DFT results

crystal & space group & theory & result \\
\hline
Ti2V2W3 & R-3m & r2SCAN & real part of the dielectric constant at a wavelength of 633 nm 0.05; optical dielectric constant (imaginary part, 633 nm) 20 \\
Sillén-type BaBiO2Br & Cmcm & r2SCAN shifted to the HSE06 gap + spin-orbit coupling & n$_{a}$(589 nm) 2.11; refractive index at 589 nm for light polarized along b 2.01; refractive index along the c axis at 589 nm 2.16 \\
monoclinic Li$_{2}$MnZrS$_{4}$ & P2/m, monoclinic & r2SCAN shifted to the HSE06 gap & refractive index at 589 nm nearly normal to the ab plane 2.69; refractive index at 589 nm for light polarized along b 3.17; real part of the refractive index at 589 nm with the electric field 9° off the a axis 3.45 \\
Ba3Ti4Nb4O21 & C2/c & r2SCAN & nearest-neighbour Ti–O distance 1.85 Å; nearest-neighbour Nb–O distance 1.88 Å; nearest-neighbour Ba–O distance 2.74 Å \\
tetragonal ThTiAsO & P4/nmm, tetragonal & r2SCAN & calculated band gap with SOC 0.00 eV \\
tetragonal Li$_{4}$NiCuGa$_{2}$ & P$\bar{4}$m2, tetragonal & r2SCAN & formation enthalpy -0.26 eV atom⁻¹ \\
trigonal NaGdHgF$_{6}$ & P3, trigonal & r2SCAN shifted to the HSE06 gap & direct absorption onset at α = 1 μm⁻¹ 5.91 eV; calculated E$_{onset}$ − E$_{g}$ 0.52 eV; direct absorption onset at α = 10 μm⁻¹ 6.30 eV; α$_{dir}$(589 nm) 0.00 per μm; ideal PCE at 0.5 μm absorber thickness (direct transitions only) 0.0 % \\
rhombohedral Y$_{8}$GeAs$_{3}$Te$_{4}$ & R$\bar{3}$m, rhombohedral & r2SCAN+rVV10 & mean atomic volume 26.8 Å^3/atom \\
orthorhombic NiAu$_{5}$ & Amm2, orthorhombic & r2SCAN & magnetic moment per atom 0.00 Bohr magnetons per atom \\
rhombohedral CoPdPt$_{2}$ & R$\bar{3}$m, rhombohedral & r2SCAN & interband ε$_{2}$ at 3 eV 13; interband ε$_{2}$ at 5 eV 5.0 \\
monoclinic Ca$_{3}$CuZn$_{3}$ & C2/m, monoclinic & r2SCAN & shear modulus 16.3 GPa; elastic modulus (E) 43.4 GPa; transverse contraction ratio 0.33; theoretical density 3.88 g/cc; B 42.1 GPa; A^U 0.72 \\
FeRh5Pt2 & I4/mmm & r2SCAN & DOS(E$_{F}$) 1.07 per eV per atom \\
rhombohedral Fe$_{4}$Co$_{8}$Ga$_{3}$Si & R$\bar{3}$m, rhombohedral & r2SCAN & ρλ product along the least favorable axis 15.5 ×10⁻¹⁶ Ω m²; spin polarisation of the current 99 % \\
monoclinic Ag$_{3}$Zn$_{7}$Ga$_{2}$ & P2/m, monoclinic & r2SCAN & calculated band gap E$_{g}$ 0.00 eV \\
tetragonal Sr$_{3}$Sc$_{2}$O$_{6}$ & I4/mmm, tetragonal & r2SCAN & bulk/shear modulus ratio 2.07; v$_{l}$ 6.41 km/s; shear wave velocity 3.48 km/s; average acoustic velocity 3.88 km/s; θ$_{D}$ 468 K; glass limit of κ$_{lat}$ 1.2 W/(m K) \\
monoclinic Na$_{4}$LiOsO$_{6}$ & C2/m, monoclinic & HSE06 & calculated band gap E$_{g}$ 1.55 eV \\
tetragonal Bi$_{2}$ZnTiO$_{6}$ & P4mm, tetragonal & r2SCAN & ab-plane hole mass 0.65 m0; hole effective mass along the c axis 10 m0 \\
YMnNiSi2 & I-4m2 & r2SCAN & ρλ product along the least favorable axis 21.3 ×10⁻¹⁶ Ω m²; spin polarisation of the current 79 % \\
triclinic Rb$_{2}$SbO(OH)$_{5}$ & P$\bar{1}$, triclinic & r2SCAN shifted to the HSE06 gap & direct absorption onset at α = 1 μm⁻¹ 5.13 eV; calculated E$_{onset}$ − E$_{g}$ 0.16 eV; direct absorption onset at α = 10 μm⁻¹ 6.31 eV; α$_{dir}$(589 nm) 0.00 per μm; ideal PCE at 0.5 μm absorber thickness (direct transitions only) 0.0 % \\
orthorhombic Ba$_{6}$AgAu$_{2}$ & Pnnm, orthorhombic & r2SCAN & mean Bader charge on barium atoms 0.87 e; mean Bader charge on silver atoms -1.59 e; mean Bader charge on gold atoms -1.81 e \\
cubic Sr$_{2}$AgSb & Fm$\bar{3}$m, cubic & r2SCAN+rVV10 & bulk/shear modulus ratio 1.50; v$_{l}$ 3.63 km/s; shear wave velocity 2.15 km/s; average acoustic velocity 2.38 km/s; θ$_{D}$ 227 K; glass limit of κ$_{lat}$ 0.45 W/(m K) \\
hexagonal ThPdIn & P$\bar{6}$2m, hexagonal & r2SCAN & average Bader volume per Th atom 23.8 Å³; average Bader volume per Pd atom 23.6 Å³; average Bader volume per In atom 22.6 Å³ \\
rhombohedral CaPdGaSn & R3m, rhombohedral & r2SCAN & DOS(E$_{F}$) 0.36 per eV per atom \\
tetragonal Ru$_{4}$AuGa$_{5}$ & P4/mmm, tetragonal & r2SCAN & nearest-neighbour Ru–Ga distance 2.51 Å; nearest-neighbour Au–Ga distance 2.78 Å \\